Formula & Symmetry & Case & Method & Result \\
\hline
monoclinic CMnNa$_{2}$O$_{7}$Si & P2$_{1}$/m & - & r2SCAN+U & modulus of the manganese nuclear quadrupole coupling e²Qq/h 17.0 MHz; highest Mn NQR frequency 5.01 MHz; electric field gradient V$_{zz}$ at Si -1.01 ×10²¹ V/m²; silicon electric field gradient (EFG) asymmetry parameter 0.33; electric field gradient V$_{zz}$ at C 2.81 ×10²¹ V/m²; carbon electric field gradient (EFG) asymmetry parameter 0.45 \\
MnTi2O4 & I41/a & - & r2SCAN+U & Weiss temperature θ$_{W}$ -77 K \\
Ti2CoSi2 & C2/m & - & DFT-r2SCAN & elastic modulus c$_{44}$ 113 GPa; elastic modulus c$_{55}$ 102 GPa; elastic modulus c$_{66}$ 114 GPa; elastic modulus c$_{15}$ 2.8 GPa; elastic modulus c$_{25}$ 6.0 GPa; elastic modulus c$_{35}$ 10.4 GPa \\
rhombohedral B$_{6}$BrK$_{3}$O$_{10}$ & R3m & - & DFT-r2SCAN & n-type DOS effective mass 0.51 m0; N$_{c}$ at 300 K 9.1e+18 cm⁻³; splitting between the lowest and second-lowest conduction bands 1.25 eV; effective mass of holes 24 m0; DOS effective mass m*$_{DOS}$ (holes) 18 m0; effective DOS N$_{v}$ (T = 300 K) 1.9e+21 cm⁻³ \\
monoclinic Br$_{4}$KTlZn & P2$_{1}$/m & - & r2SCAN+rVV10 & ΔH$_{f}$ -1.30 eV/atom \\
orthorhombic MgNpRbTe$_{3}$ & Cmcm & 237Np Mössbauer spectrum & r2SCAN+rVV10 & isomeric shift of Np referred to NpAl$_{2}$ 25 mm/s \\
ZrPS & Immm & - & DFT-r2SCAN & shortest P–P bond length 2.23 Å; NN Zr–S separation 2.61 Å \\
monoclinic CrCuF$_{5}$ & C2/c & - & r2SCAN+U & average Bader volume per Cu atom 9.0 Å^3; average Bader volume per Cr atom 7.5 Å^3; average Bader volume per F atom 13.6 Å^3 \\